First-principles data

bare Ru(0001), band of the rock of CH3 bonded to Ga (the lower in wavenumber of 2 such; 3 modes per cell) at the reacting site after the step GaMe3 → GaMe2* + Me*, 1.0 nm² cell by r2SCAN+rVV10 (remark: such values missed their lab check in r2SCAN+rVV10; the product may have lower forms) → harmonic wave number of the lowest-energy mode in the band 636 cm^-1, position of the band's highest-lying mode in the harmonic approximation 669 cm^-1